First-principles data

According to DFT (r2SCAN), YPtCu (No. 62) has a magnetic moment of 0.00 μB/atom. At the DFT (r2SCAN) level, Ag3BiTe3 (No. 148) shows a magnetic moment of 0.00 μB/atom. At the r²SCAN+rVV10 level, Ag2ZrTeO6 (No. 148) shows a magnetic moment of 0.00 μB/atom. At the r²SCAN+U level, CuCdF4 (I4/mcm) shows a magnetic moment of 0.00 μB/atom.